Calculated properties

rutile-type TiO2–ZrO2 superlattice with (100) interfaces, 3/1 cation-layer period, stress-free, P2 symmetry by r2SCAN+rVV10 (remark: not checked against measurements) → share of O in the valence band edge 0.98, share of Ti in the conduction band edge 0.92, share of O in the conduction band edge 0.05
TiO2:La,Cl (rutile, 1 La_Ti + 1 Cl_O in 8 f.u.), minimum-energy arrangement among those tried, cell and ions relaxed to zero stress, Imm2 by r2SCAN+rVV10 (remark: not checked against measurements) → share of O in the valence band edge 0.97, share of Ti in the conduction band edge 0.93, share of O in the conduction band edge 0.06